Crystal	Symmetry	Case	Method	Remark	Result
Ga2AlP2As	P3m1, #156	-	PBEsol+D3(BJ)	-	transverse speed of sound in a polycrystal 3.392 km/s; elastic Debye temperature 408.4 K
HfTaSi	Ima2, #46	-	MS2	-	volume 16.9 Å³/atom
TiCuB	Cmcm, #63	-	r2SCAN	-	longest distance from B to its first shell of neighbours 1.752 Å
orthorhombic zirconium(IV) molybdate	-	-2% uniaxial strain parallel to [001]	PBEsol	doubtful: the cell isn't fully relaxed	energy relative to the unstrained cell 2.171 meV/atom; uniaxial stress, positive in tension -1.851 GPa